First-principles data

Calculations on the reaction HCOOH* → CHOH* + O* on Ru(0001) precovered with 1.3 (EtCp) per nm² (1.59 nm² cell) with r²SCAN+rVV10//rev-vdW-DF2 (remark: the same calculation in rev-vdW-DF2 missed its lab check on clean surfaces' barriers) yield a forward barrier E$_{a}$,fwd, referenced to the adsorbed reactant of 0.55 eV.

With optB88-vdW//rev-vdW-DF2, we obtain for the reaction MoO(OH)Br2* → MoO2Br2* + H* on Mo(321) (remark: the same calculation in rev-vdW-DF2 missed its lab check) a forward barrier E$_{a}$,fwd, referenced to the adsorbed reactant of 0.63 eV.

With r²SCAN+rVV10//rev-vdW-DF2, we obtain for the reaction Rh(acac)2* → Rh(acac)* + acac* on Rh(111) (acac: acetylacetonate) (remark: the same calculation in rev-vdW-DF2 missed its lab check; DFT didn't follow the whole path; the slab's lower magnetic state isn't used) a forward barrier E$_{a}$,fwd, referenced to the adsorbed reactant of 1.29 eV.